Simulation summary

tetragonal Pb3SnTe2S2 (P4/mmm, tetragonal) | DFT (PBE) (remark: doubtful: the cell and its end members may not have kept one structure) | ΔH_mix relative to Pb3SnS4 (P4/mmm) and Pb3SnTe4 (P4/mmm) 78.31 meV/atom